Simulation summary

Task: estimate the optB88-vdW//r2SCAN+rVV10 result for the reaction MoF6 → MoF5* + F* (opening one of the surface's Si-N bonds) on a-Si3N4 (F: 4.3 nm⁻², NH: 4.3 nm⁻²) (surface cell area 1.16 nm²) (remark: not checked against measurements; its edge-sharing tetrahedra may be unusually reactive; one patch of a glass that a learned potential made; the slab has a lower form).
Answer: reaction energy to the adsorbed products, relative to the separated reactants -1.14 eV

Task: estimate the optB88-vdW//rev-vdW-DF2 result for the reaction Al(iPr-amd)Cl* → AlCl* + iPr-amd* on Al/Ni-terminated NiAl(110) (iPr-amd: N,N'-diisopropylacetamidinate) (remark: this method puts whole depositions too far uphill).
Answer: reaction energy with each species adsorbed separately 0.65 eV